First-principles data

formula  space group  case  method  static ω_min in the supercell (SCPH, r2SCAN-corrected ML potential, T = 300 K) [1/cm]  static ω of the softest cell-doubling phonon (T = 300 K, SCPH, r²SCAN-corrected ML potential) [1/cm]  static-limit frequency of the softest q = 0 optical phonon at 300 K from SCPH with a machine-learned force field corrected to r²SCAN [1/cm]  degree of anharmonicity at 300 K with zero-point vibrations included (SCPH, ML potential corrected to r2SCAN)  equilibrium volume at 300 K (SCPH, r2SCAN-corrected MLIP) [Å^3/atom]  vibrational free energy at 300 K from SCPH with an r2SCAN-corrected potential [meV per atom]
Ti₄Rh₇Si₆  Im-3m  temperature: 300  self-consistent phonons (a learned potential corrected by r2SCAN, on DFT's structure as the potential relaxed it when warm)  49  49  58  0.19  14.26  4.6
Mg₃ZnN  Pm-3m  temperature: 300  self-consistent phonons (a learned potential corrected by r2SCAN, on DFT's structure as the potential relaxed it when warm)  76  85  146  0.24  15.59  9.2
FeAl3Si2  Pbcn  temperature: 300  self-consistent phonons (a learned potential corrected by r2SCAN, on DFT's structure as the potential relaxed it when warm)  73  73  104  0.20  14.40  22.2